Within hybrid DFT (HSE06), a Si atom (bonded to 1 H at 1.49 Å, 1 O at 1.62 Å and 2 Si at 2.30 to 2.32 Å; bonded to the added H; 2.6 Å into the Si from the interface) at a regular Si-Si bond with added 2 H (charge 0; 0.6 Å into the Si from the interface) in a stack of SiO₂/Si(001) stack (structure 3) (remark: one small model of the interface; atoms move off their sites; a lower structure may be missing) is found to have a net charge on Si from ground-state IAO population analysis of 0.70 e. A Si atom (bonded to 3 Si at 2.29 to 2.41 Å; 0.0 Å from the defect's centre; 1.0 Å into the Si from the interface) at a Si dangling bond (backed by three Si) (charge +1; 1.0 Å into the Si from the interface) in a stack of HfSiO₄ layer on the (001) surface of silicon was studied in hybrid DFT (HSE06) (remark: one small model of the interface), where its net charge on Si from ground-state IAO population analysis equals 0.22 e. Within hybrid DFT (HSE06), a Si atom (bonded to 4 O at 1.62 to 1.63 Å; 5.5 Å into the amorphous SiO2 from the interface at the C face (000-1) of 4H-SiC) in a stack of nitrided SiO2 on the polar faces of 4H-SiC (remark: one small model of the interface) is found to have a net charge on Si from ground-state IAO population analysis of 1.84 e.